DFT results

Compound & Symmetry & Theory & Remark & Result \\
\hline
ScPd3Sn2 & Cmmm & r²SCAN & - & interband ε2 (3 eV) 11; interband ε2 (5 eV) 11 \\
Cl2 Ge1 I2 Rb2 & I4/mmm, tetragonal & HSE & - & theoretical least direct gap 2.08 eV; theoretical band gap with spin-orbit coupling 2.01 eV; theoretical least direct gap with spin-orbit coupling 2.01 eV \\
Ga1 H2 K1 & Cmcm, orthorhombic & r²SCAN & - & hole mass (along c) 0.098 m_e; hole mass (along a) 32 m_e \\
LuCu6O8 & Fm-3m & r²SCAN & - & reflectance (450 nm) 21 %; reflectance (550 nm) 19 %; reflectance (633 nm) 24 %; reflectance (650 nm) 24 % \\
Br5 Ca2 Fr3 I2 & I4/mmm, tetragonal & r2SCAN shifted to the HSE06 gap + SOC & - & refractive index at 589 nm (across c) 1.82; refractive index at 589 nm (along c) 1.83 \\
Ca2Ga2Al & C2/m & r²SCAN & - & volume 23.4 Å³/atom \\
Bi12 Ir4 Sr1 & Im-3, cubic & r2SCAN+rVV10 & - & plasma frequency 2.40 eV; rms Fermi velocity 4.12 ×10⁵ m/s; resistivity times mean free path 41.9 ×10⁻¹⁶ Ω m² \\
Ag3 La5 & P63/mcm, hexagonal & r²SCAN & - & mean Bader charge (La) 0.93 e; mean Bader charge (Ag) -1.55 e \\
Mg9 Pt4 Y11 & Cmmm, orthorhombic & r²SCAN & - & states at Fermi level with spin-orbit coupling 0.86 per eV per atom; cohesive energy with spin-orbit coupling 3.93 eV/atom \\
Sc3Mg2Al & P-3m1 & r²SCAN & - & colour CIELAB (L*) 80; colour CIELAB (a*) -1; colour CIELAB (b*) 5; colour CIELAB (C*) 5 \\
Br6 Cs1 Cu1 Mn1 & P1, triclinic & r2SCAN+U+rVV10 shifted to the HSE06 gap & - & refractive index at 589 nm (at 20° from b) 2.06; refractive index at 589 nm (at 50° from c) 2.75; refractive index at 589 nm (at 44° from c) 2.66 \\
Pd1 Sc4 Zr1 & P4/mmm, tetragonal & r²SCAN & - & unscreened plasma energy of free electrons 3.09 eV; least unscreened plasma energy over polarisations 1.61 eV; lowest plasmon 13.50 eV; plasmonic quality −ε1/ε2 at 633 nm 0.32; sunlight absorbed by an opaque piece 41 %; daylight through a 10 nm film 35 % \\
S3 Se1 Ta1 Tl3 & R3m, rhombohedral & r2SCAN+rVV10 & - & electrons per atom (filled shells, S 3p) 4.5; band centre from the valence band top (filled shells, S 3p) -1.95 eV \\
Mg1 Ni5 Sc4 & P4/mmm, tetragonal & r²SCAN & - & volume 15.2 Å³/atom \\
Ga1 In8 Mg2 & P4/mmm, tetragonal & r²SCAN & metallic, and in good metals electrons carry most of the heat & bulk over shear modulus 7.24; longitudinal sound speed 2.88 km/s; transverse sound speed 0.98 km/s; mean sound speed 1.12 km/s; Debye temperature 114 K; minimum lattice thermal conductivity 0.32 W/(m K) \\
As3 Ba2 Hf1 & Cmcm, orthorhombic & r2SCAN+rVV10 & - & nearest neighbours (Hf–As) 2.51 Å; nearest neighbours (Ba–As) 3.29 Å \\
Y3Co3Si7 & Amm2 & r²SCAN & - & absorption of a small sphere in water (400 to 700 nm) 15 μm²/μm³; absorption of a small sphere in water (700 to 1350 nm) 5.2 μm²/μm³ \\
Cd2ZnO3 & Imm2 & r²SCAN & - & bulk over shear modulus 5.46; longitudinal sound speed 4.81 km/s; transverse sound speed 1.85 km/s; mean sound speed 2.10 km/s; Debye temperature 255 K; minimum lattice thermal conductivity 0.79 W/(m K) \\
ordered Ba3As0.5P1.5 & R3, rhombohedral & r2SCAN+rVV10 & - & elastic constant (C15) 0.3 GPa \\
Co2 Cr1 Mo1 & P4/mmm, tetragonal & r²SCAN & - & interband ε2 (3 eV) 28; interband ε2 (5 eV) 7.9 \\
Mn1 N3 Ra3 & P63/m, hexagonal & r2SCAN+rVV10 & - & mean Bader basin volume (Ra) 33.4 Å³; mean Bader basin volume (Mn) 14.3 Å³; mean Bader basin volume (N) 17.7 Å³ \\
H10 K4 Mg3 & I4/mmm, tetragonal & r²SCAN & - & electrons per atom (filled shells, K 3p) 6.0; band centre from the valence band top (filled shells, K 3p) -12.87 eV; electrons per atom (filled shells, H 1s) 1.6; band centre from the valence band top (filled shells, H 1s) -1.66 eV \\
Br8 Co2 Cs1 Pu1 & R-3, rhombohedral & r2SCAN+U & - & sizes of spin moments (with spin-orbit coupling, Co) 2.58 μB; sizes of spin moments (with spin-orbit coupling, Pu) 4.59 μB; net spin moment (with spin-orbit coupling) 1.16 μB per formula unit \\
Al1 Pd4 Sc3 & I4/mmm, tetragonal & r²SCAN & - & shear modulus 35.1 GPa; Young's modulus 96.6 GPa; Poisson ratio 0.38; density 7.20 g/cm³; hydrostatic bulk modulus 130 GPa; universal anisotropy index 0.22 \\
langasite-type BTGS & - & r²SCAN & - & quadrupole coupling size (Ga) 28.4 MHz; highest NQR line (Ga) 14.2 MHz; field gradient Vzz (Ta) -11.8 ×10²¹ V/m²; field gradient's asymmetry (Ta) 0.00; quadrupole coupling size (Ta) 907 MHz; highest NQR line (Ta) 194 MHz \\
La2ScAg3 & P4/mmm & r²SCAN & - & interband ε2 (0.5 eV) 60; interband ε2 (0.75 eV) 43; interband ε2 (1 eV) 30; interband ε2 (1.25 eV) 19; interband ε2 (1.5 eV) 14; interband ε2 (2 eV) 11 \\
Bi1 O8 Rb1 S2 & R-3, rhombohedral & r²SCAN & - & mean electron mass 2.00 m_e \\
C22H14 (pentacene) & P21, monoclinic & r2SCAN+rVV10 & - & energy above hull 135 meV/atom; cohesive energy 5.61 eV/atom; density 1.40 g/cm³ \\
Cl8 Sn2 Tl1 Y1 & P-1, triclinic & r2SCAN+rVV10 & - & energy above hull 58 meV/atom; cohesive energy 3.68 eV/atom; density 3.78 g/cm³; formation energy with spin-orbit coupling -1.654 eV/atom \\
Cl6 Na1 Rb1 Tc1 & P-31c, trigonal & r2SCAN+rVV10 shifted to the HSE06 gap & - & refractive index at 589 nm (across c) 1.81; refractive index at 589 nm (along c) 1.80 \\
Al1 Ca2 Ge4 Pt3 & P-4m2, tetragonal & r²SCAN & - & absorption of a small sphere in water (400 to 700 nm) 22 μm²/μm³; absorption of a small sphere in water (700 to 1350 nm) 7.0 μm²/μm³ \\
Ca7 Mg1 & Fm-3m, cubic & r²SCAN & - & volume 40.2 Å³/atom \\